Computed values

According to r2SCAN+rVV10, Ti3Ir2NiSi3 in P-62m has a theoretical energy gap of 0.0 eV. At the AM05 level, Zn2SiGeP3Sb in P1 shows an electron effective mass of 0.18 m₀. According to r2SCAN, Nb5Mo4Ru (110) in P4/mmm (6.8 Å thin film) has an electronic DOS in a window of about ±0.2 eV centered on the Fermi energy of 1.046 states/eV per atom. At the MACE-MPA-0 (machine-learned potential) level, La3Pt2Ge4 (010) in C2/m (4.3 Å thin film) shows a γ_surf of 1.0 J m-2. At the PBEsol level, Sn substituting for Ni in NiAl2O4 in I41/amd (1 in 4) shows a lattice parameter a of 5.811 Å, a lattice constant c of 8.061 Å, a mean distance between the dopant and its 4 nearest neighbours of 2.015 Å and a volume change per atom of 3.626 %. According to r2SCAN+rVV10+SOC, Nb_W in Co2WSi2 in I4/mmm (substituted fraction x = 1/5) (remark: doubtful: the average over energy may be far from the value at the Fermi level itself, and can even change the other way) has an electronic DOS in a window of about ±0.4 eV centered on the Fermi energy of 0.590 states/eV per atom. According to r2SCAN, Ba4CuAgAu8Sb6 in I-42m has a volume per atom of 26 A^3/atom. At the PBEsol level, Sn_In (4-fold site) in Sr2Pd2In3 in C2/m (substituted fraction x = 1/12) shows a substitution energy of -0.4 eV. According to r2SCAN, PdIn (001) in P2_13 (7.8 Å thin film) (remark: doubtful) has an electronic DOS in a window of about ±0.2 eV centered on the Fermi energy of 0.295 states/eV per atom. At the r2SCAN+D3(BJ) level, Sc_Zr (site 1 of 3) in Zr5P2Se4 in C2/m (substituted fraction x = 1/15) shows a lattice parameter a of 6.395 Å, a b of 3.692 Å, a lattice constant c of 19.39 Å, a mean distance between the dopant and its 6 nearest neighbours of 2.726 Å and a volume change per atom of 0.089 %. According to HSE06, the (10-10) surface of Ca2Mg3Zn in P63/mmc (5.3 Å film) has a theoretical energy gap of 0.0 eV. According to r2SCAN, La5ScAs2S in Cm has a volume per atom of 29 A^3/atom.